First-principles data

According to r2SCAN meta-GGA, tungsten-site arsenic in monoclinic MgO4W (1 in every 8 substituted) (remark: doubtful: two programs disagree under PBEsol) has a ΔE_sub of 6.52 eV.
According to DFT (PBEsol), platinum-site cadmium in Pt2Si3 [P63/mmc] (1 in every 12 substituted) has a ΔE_sub of 3.13 eV.